Calculated properties

At the hybrid DFT (HSE06) level, C on Si's site near the interface of nitrided SiO2 on the polar faces of 4H-SiC (0.7 Å into the 4H-SiC from interface 1, the Si face, (0001), of 4H-SiC against nitrided SiO2, at a site bonded to 3 C + 1 N) (remark: one site in one model; a metastable level; this method missed its lab check) shows a 0/-1 CTL referenced to the 4H-SiC VBM of 3.12 eV, an ε(0/-1) relative to the conduction band minimum of 4H-SiC, measured downward of 0.02 eV, a 0/-1 CTL referenced to the VBM of amorphous SiO$_2$ of 5.67 eV, a separation between the amorphous SiO$_2$ conduction-band edge and the 0/-1 trap level, E$_C$ − E$_t$ of 1.80 eV, a -1/-2 CTL referenced to the 4H-SiC VBM of 3.11 eV and an ε(-1/-2) relative to the conduction band minimum of 4H-SiC, measured downward of 0.02 eV.